monoclinic HfO2 (P21/c), Re on Hf's site, net spin 3 μB at charge -2 and 2 μB at charge -3, in a metastable form at charge -3 by HISS (remark: one charge is never the lowest (negative U); the spin is unsure; such barriers missed their lab check, and real ones can be far lower) -> classical electron capture barrier at charge -2 from the configuration coordinate diagram 0.14 eV, E_b (Marcus), electron capture, q = -2 0.15 eV
monoclinic ZrO2, space group P21/c, doped with zinc (6.25% of cation sites) and containing 3.12% compensating oxygen vacancies, unstressed, disorder represented by a single Zr30Zn2O62 quasirandom cell by DFT (r2SCAN) -> orientationally averaged static dielectric constant, clamped cell 19.6, lowest principal static κ at fixed strain 16.6, intermediate principal clamped static permittivity ε^S 20.5, largest eigenvalue of the static dielectric tensor at fixed strain 21.7
densified vitreous SiO2, one Ar atom, deepest energy well in a single cell, centered 2.98 Å from the closest atom of the undisturbed matrix, with a closest contact of 3.06 Å between Ar and O by r2SCAN+rVV10 (remark: not checked against measurements; the glass is a bond-switching model) -> solution energy (relative to the free gas, negative if bound) -0.26 eV, zero-point vibrational energy (ZPVE) correction to the solution energy 0.02 eV
Si3N4/GaN(1-100), mean line of the regular N atoms inside the amorphous Si3N4 in a stack by r2SCAN ΔSCF on HSE06 geometries (remark: one small model of the interface; includes this model's interface dipole) -> N 1s core-level shift with respect to the mean binding energy in the GaN interior -0.28 eV
rock-salt TiN, Cu_Ti-V_Ti, at the energy minimum of the migration path by DFT-PBEsol (remark: a rival form or path lies close; not checked against measurements) -> lowest eigenvalue of the elastic dipole tensor (positive for lattice expansion) -7.5 eV, middle principal value of the elastic dipole tensor P_ij (positive = expands the crystal) -3.9 eV, largest eigenvalue of the defect force-dipole tensor (positive when the defect expands the lattice) -3.9 eV
gas-phase dissociative electron attachment e⁻ + InMe2(OSiH3) → InMe2 + SiH3O⁻ by ωB97M-V//ωB97X-D3(BJ) (remark: not checked against measurements) -> 0 K thermochemical threshold energy 1.12 eV
the aqueous cleavage of the Si-N bond of SiF3-NHSiH3 (a cluster model of silicon nitride) by water (helped by F⁻), 3 further explicit waters, etchant at 1 mol/L, associative path by LC-ωPBE-D3(BJ)/SMD//B3LYP-D4 (remark: this method missed its lab check) -> Gibbs free energy of the product complex relative to the separated reactants at 25 °C -37.9 kJ/mol
LaI2⁻ + I dissociation channel of electron attachment to an isolated LaI3 molecule by r2SCAN-D4//ωB97X-D3(BJ) (remark: not checked against measurements) -> 0 K thermochemical threshold energy 2.42 eV
gas-phase ion-pair formation e⁻ + SnMeI2 → SnMeI⁺ + I⁻ + e⁻ by r2SCAN-D4//ωB97X-D3(BJ) (remark: not checked against measurements) -> 0 K thermochemical threshold energy 6.70 eV
(Lu, Nb) co-doped monoclinic HfO2 (P21/c) with 3.12% Lu and 3.12% Nb on the cation sites, unstressed, disorder represented by a single Hf30LuNbO64 quasirandom cell by DFT (r2SCAN) -> orientationally averaged static dielectric constant, clamped cell 18.0, lowest principal static κ at fixed strain 14.8, intermediate principal clamped static permittivity ε^S 18.8, largest eigenvalue of the static dielectric tensor at fixed strain 20.6
ZnGaInO4 (P2/m), Li_Zn-V_In, cations ordered, In site, first shell of 6 O with mean distance 2.19 Å, m_tot = 1 μB at q = -1 and 2 μB at q = -2, metastable (not lowest-energy) state at q = -1 by hybrid DFT (HSE06) (remark: may be a broken-symmetry spin state; one charge is never the lowest (negative U); such energies were too low in their lab check) -> vertical PL energy, conduction band electron captured by the defect at q = -1 0.91 eV, vertical excitation energy from the VBM to the defect level, initial charge state -1 2.11 eV
H-passivated Si(111) (initially one H per top-layer Si) with HF added at a coverage of 1.7 nm⁻², recoil ejection of SiHF2 from the surface, single trajectory, recoil energy 4.473 eV, whole SiHF2 group kicked along the outward surface normal, 1 Si–Si bond to the surface, group's Si atom 0.65 Å below the topmost atom, 1.15 nm² cell, 0 K by r2SCAN molecular dynamics -> maximum retarding force on the recoiling SiHF2 fragment 2.17 eV/Å, outward normal displacement Δz of SiHF2 at the force maximum 0.800 angstrom, outgoing polar angle θ_out of SiHF2 at the point of escape 16 degrees, translational kinetic energy of SiHF2 parallel to the surface at the moment of escape 0.03 eV, rotational and vibrational kinetic energy of SiHF2 on leaving the surface 0.04 eV, E_kin of the slab at the instant the ejected SiHF2 clears the surface 0.55 eV
a-Si3N4 with 4.3 NH2/nm² and 4.3 NH/nm², reaction Mo(PhEt)2 → Mo(PhEt)* + PhEt (Mo(PhEt)2 = bis(ethylbenzene)molybdenum) at a full inhibitor layer of butanal (bound by butanal → C4H8O*; 0.9 per nm²), 1.16 nm² supercell by rev-vdW-DF2//r2SCAN+rVV10 (remark: not checked against measurements; its edge-sharing tetrahedra may be unusually reactive; one patch of a glass that a learned potential made; the separated products may be too high; the slab has a lower form) -> reaction energy to the fully separated products, referenced to the separated reactants 1.51 eV
amorphous Al2O3 with 7.2×10¹⁴ OH/cm², reaction O-H* + MoCp2H2 → O-MoH2(C5H5)* + CpH (MoCp2H2 = bis(cyclopentadienyl)dihydridomolybdenum) at a full inhibitor layer of acetylacetone (enol) (bound by Hacac + OH* → C5H7O2* + H2O; 3.6 per nm²), 1.11 nm² supercell by r2SCAN+rVV10 (remark: not checked against measurements; from a constrained structure, not a true saddle; one patch of a glass that a learned potential made; the slab has a lower form) -> apparent barrier (transition state vs. separated reactants) 4.23 eV, activation barrier from the adsorbed state 4.87 eV, TS energy on the inhibited surface relative to that on the uninhibited surface, each at its best site 3.61 eV
Si2N2O (Cmc21), vacancy of O, net spin 1 μB at charge -1 and 0 μB at charge -2 by DFT (r2SCAN) (remark: a lower electronic state was found; such energies were too low in their lab check) -> vertical photoionisation energy for electron release from charge state -2 1.64 eV, E_em for hole capture at q = -2 (vertical, if radiative) 3.99 eV
aqueous Zr(OH)3-OZr(OH)3 + H2O2 reaction (Zr–O cleaved, etchant O–O bond preserved, ZrO2 cluster model), 1 M etchant, 3 more waters treated explicitly, bond from the metal to the incoming group forms first by ωB97M-V/SMD//B3LYP-D4 (remark: this method missed its lab check; the metal has fewer neighbors than in many solids, so may react far more easily than its film; the metal may hold too few waters; ωB97M-V's barriers on metals are below measured ones; forms with a further bridge, which can be much lower, were left out) -> Gibbs energy of activation at 25 °C taken as the largest increase from the reactants or any preceding minimum 57.7 kJ/mol, log10 of the Eyring rate constant per bond (s⁻¹) at 25 °C and 1 M etchant 2.7
Al(C2H5)F2/γ-TiAl(110) (Al-terminated) by detailed balance with unit sticking on optB88-vdW//rev-vdW-DF2 (remark: the same calculation in rev-vdW-DF2 missed its lab check on binding energies) -> base-10 logarithm of the desorption rate constant in s⁻¹ at 200 °C -2.8, base-10 logarithm of the desorption rate constant in s⁻¹ at 300 °C 0.8, base-10 logarithm of the desorption rate constant in s⁻¹ at 400 °C 3.3
one Ni atom on free-standing monolayer h-BN with a single B vacancy whose 3 rim atoms are replaced by O by HSE06+rVV10 on r2SCAN+rVV10 geometries (remark: the same calculation in r2SCAN+rVV10 missed its lab check; an electronic state is unsure) -> energy at the penetration transition state, referenced to the free atom 1.32 eV, transition-state energy for passing through the sheet, relative to an adatom on the pristine sheet 1.55 eV
gaseous ReBr3, name: rhenium tribromide by binary-encounter-Bethe (BEB) theory on Hartree-Fock orbitals with an ωB97M-V threshold (remark: not checked against measurements; Hartree-Fock's electronic state may differ from DFT's) -> electron-impact TICS at 70 eV 15.9 Å², electron-impact TICS at 100 eV 15.0 Å², electron-impact TICS at 200 eV 11.5 Å², electron-impact TICS at 500 eV 6.56 Å², electron-impact TICS at 1000 eV 3.93 Å²
α-GaN, point defect N_i, charge 0, Cs symmetry, local vibrational mode: the highest of 4, mainly a stretch of N-N by DFT (r2SCAN) -> squared amplitude of the normalized mass-weighted eigenvector on one N atom at a distance of 1.35 Å from the defect N 0.51, proportion of the vibrational mode's kinetic energy localised on the nitrogen of the defect 0.48, tilt of the defect N atom's oscillation direction away from the c-axis 47 degrees
O interstitial near the amorphous HfO2/amorphous InGaZnO4 interface, 0.5 Å into the amorphous HfO2 from interface 1, bonded to 1 O + 1 Zn at charge +2, bonded to 1 Hf + 1 In + 1 Zn at charge -2, Fermi level at the VBM of amorphous InGaZnO4, against O2 molecules by hybrid DFT (HSE06) (remark: one site in one model; includes a wider rearrangement of the stack; the defect moves or rebonds away from this site; not converged with the cell's size; its depth differs with its charge; not checked against measurements) -> formation energy (q = -2) 4.40 eV
gaseous Ga(NHMe)3⁺, doublet, cation of: tris(methylamido)gallium by ωB97X-D3(BJ) -> ZPE 4.401 eV
MoF3* on tetragonal MoSi2(110) (Mo/Si termination) by r2SCAN+rVV10//rev-vdW-DF2 (remark: the same calculation in rev-vdW-DF2 missed its lab check on binding energies) -> free energy of adsorption with harmonic vibrational contributions at 200 °C and 10 Pa -2.71 eV, free energy of adsorption with harmonic vibrational contributions at 300 °C and 10 Pa -2.43 eV, free energy of adsorption with harmonic vibrational contributions at 400 °C and 10 Pa -2.16 eV
Ir (Fm-3m), free-standing 0.77 nm thick (100) film, 4 atomic layers, with 6.7 N atoms/nm² adsorbed in an ordered layer on the top face, 300 K, current along [001] by RPBE on rescaled r2SCAN geometries (remark: not checked against measurements) -> ballistic conductance per width G/W at -0.2 eV relative to the Fermi level 14.4 G₀/nm, ballistic conductance per width G/W at -0.1 eV relative to the Fermi level 14.6 G₀/nm, ballistic conductance per width G/W at +0.1 eV relative to the Fermi level 13.6 G₀/nm, ballistic conductance per width G/W at +0.2 eV relative to the Fermi level 15.1 G₀/nm